First-principles data

At the r2SCAN+rVV10 level, rhombohedral BaTiO₃ (112̄0) on a cubic Si (100) substrate, fit 4 shows a work of separation of 1.53 J/m², a shortest distance across of 1.69 Å and an interface dipole of -1.56 eV.
At the DFT-r2SCAN level, tetragonal As2 Cu1 U1 (space group P4/nmm, No. 129) (remark: the crystal is unstable) shows an energy given off on taking up solid Mg of 1.12 eV per Mg atom.